At the r2SCAN+rVV10 with HSE06 band edges level, a vacancy on the Al sublattice (V_Al) in orthorhombic AuAlTe2 in No. 72 shows a (+/0) charge transition level above the VBM of 0.20 eV, a (+/0) charge transition level below the CBM of 1.21 eV, a (0/-) charge transition level above the VBM of 0.47 eV, a (0/-) charge transition level below the CBM of 0.93 eV, a (-/2-) charge transition level above the VBM of 1.18 eV and a (-/2-) charge transition level below the CBM of 0.23 eV.

According to r2SCAN+U, the (110) surface of Ba4CoNbO8 in Cmmm (ending in half a plane of Co over BaO, from the bulk band edges) has an ionization energy of 4.0 eV.

At the r2SCAN+U+rVV10 on a learned potential's paths level, Ni vacancy diffusion in CdCl2-type NiCl2 in No. 166 (ion charge: 2, path: the easiest) shows a migration barrier of 0.98 eV.

At the r2SCAN level, C on the Al site complexed with a vacancy on the Al sublattice (C_Al–V_Al) in α-Al2O3 (remark: C_Al–v_Al(-4) may not be converged; C_Al–v_Al(-5) may not be converged) shows a (4-/5-) charge transition level above the VBM of 6.17 eV.

At the r2SCAN level, a neutral vacancy on the Pd sublattice (V_Pd) in tetragonal RhPdZnAl in No. 99 (Pd-rich growth conditions) shows a formation energy before relaxation of 1.78 eV and a net moment change of 0.0 μB.

At the r2SCAN with HSE06 band edges level, In on the Cd site (In_Cd) in trigonal ordered Mg0.125Cd0.875O in No. 156 (Wyckoff position 1b at (1/3, 2/3, 0.49)) (remark: Its formation energy is below zero at every Fermi level, so either the crystal takes up this defect in bulk, or a competing phase that would limit it isn't listed) shows a (+/0) charge transition level above the VBM of 1.44 eV and a (+/0) charge transition level below the CBM of 0.02 eV.

At the HSE06 level, Al on Zn's site next to interstitial H in ZnTe in F-43m shows an E_bind for EF at the VBM (energy cost of separating the pair) of -0.42 eV, an E_bind for EF at midgap (energy cost of separating the pair) of 0.94 eV, an E_bind for EF at the CBM (energy cost of separating the pair) of 0.99 eV and an E_bind for neutral pair from neutral constituents (energy cost of separating the pair) of 2.54 eV.

At the r2SCAN+rVV10 with HSE06 band edges level, Sn on the As site (Sn_As) in monoclinic Ba3As14 in No. 14 (Wyckoff 4e, fractional coordinates (0.34, 0.72, 0.72), defect formation energy minimized over allowed chemical potentials) (remark: further charges may be stable) shows a defect formation energy at mid-gap of 0.45 eV.